compound	system	theory	remark	length of the breaking Ni–N bond [angstrom]	MBO of the breaking Ni–N bond	length of the breaking H–O bond [angstrom]	MBO of the breaking H–O bond	Ni···O separation in the nascent bond [angstrom]	Mayer's bond order for the nascent nickel-oxygen bond
transition state of the gas-phase protolysis Ni(Me-amd)2 + HCOOH → Ni(Me-amd)(HCOO) + HMe-amd	singlet path; HMe-amd: N,N'-dimethylacetamidine, Me-amd: N,N'-dimethylacetamidinate	ωB97X-D3(BJ)	spin-contaminated	1.99	0.66	1.58	0.26	2.09	0.38